PET-OMat-S+D3(BJ) (machine-learned potential) run on Sn3SiC4 (P-43m, cubic) finished: G_VRH = 100.9 GPa, Young's modulus (Voigt–Reuss–Hill average) = 247.0 GPa, maximum zone-centre vibrational frequency of the computational cell = 680.6 cm^-1, mixing enthalpy with respect to F-43m SiC and F-43m SnC = 66.13 meV per atom, Hill-averaged Poisson ratio = 0.224, Vickers hardness predicted by an empirical model = 15.23 GPa